DFT results

At the transition-state theory on HSE06-D3(BJ)//r2SCAN+rVV10 level, (1,3-cyclohexadiene)(p-cymene)ruthenium adsorbed on amorphous SiO2 with 4.1 OH per nm² (1.45 nm² cell) (remark: not checked against measurements; one patch of a glass that a learned potential made; the slab has a lower form) shows an Arrhenius activation energy of molecular desorption at 250 °C of 1.23 eV, a lg(k$_{des}$/s⁻¹), molecular desorption, T = 150 °C of 4.3, a lg(k$_{des}$/s⁻¹), molecular desorption, T = 250 °C of 7.1, a lg(k$_{des}$/s⁻¹), molecular desorption, T = 350 °C of 9.0 and a lg(k$_{des}$/s⁻¹), molecular desorption, T = 450 °C of 10.4.

According to transition-state theory on rev-vdW-DF2//r2SCAN+rVV10, HfCl4 adsorbed on a full inhibitor layer of butylamine (bound by BuNH2 → C4H11N*; 1.7 per nm²), less one molecule per cell, on a-Si$_{3}$N$_{4}$ slab terminated by NH$_{2}$ (4.3 nm⁻²) and NH (4.3 nm⁻²) (simulation cell cross-section 1.16 nm²) (remark: not checked against measurements; one patch of a glass that a learned potential made; the slab has a lower form; with estimated vibrations) has an Arrhenius activation energy of molecular desorption at 250 °C of 2.43 eV, a lg(k$_{des}$/s⁻¹), molecular desorption, T = 150 °C of -10.2, a lg(k$_{des}$/s⁻¹), molecular desorption, T = 250 °C of -4.6 and a lg(k$_{des}$/s⁻¹), molecular desorption, T = 350 °C of -0.9.